At the r2SCAN+rVV10 level, InSiS3 (C2/m) shows a heat of formation of -0.68 eV per atom.